First-principles data

monoclinic ZrO2 (space group P21/c), Ti on Zr's site next to interstitial O, charge +1, spin 1/2, about C1 symmetry, nucleus: O with 1 O at 1.35 Å and 3 Zr at 2.20 to 2.78 Å, part of the defect and with the most spin by HSE06 -> oxygen-17 hyperfine interaction tensor eigenvalue closest to zero 53.1 MHz, ¹⁷O A-tensor eigenvalue of intermediate magnitude 56.3 MHz, largest-magnitude principal value of the ¹⁷O hyperfine tensor -250 MHz, core-polarization contribution to the ¹⁷O isotropic hyperfine coupling constant 86.8 MHz
MgO (space group Fm-3m), B on Mg's site next to Sc on Mg's site, charge +1, spin 1/2, about Cs symmetry, nucleus: O with 4 Mg at 1.98 to 2.12 Å and 1 Sc at 2.04 Å, 2.76 Å from the atom with the most spin, mean of 2 alike by HSE06 -> oxygen-17 hyperfine interaction tensor eigenvalue closest to zero -38.3 MHz, ¹⁷O A-tensor eigenvalue of intermediate magnitude -38.4 MHz, largest-magnitude principal value of the ¹⁷O hyperfine tensor -53.0 MHz, core-polarization contribution to the ¹⁷O isotropic hyperfine coupling constant 3.16 MHz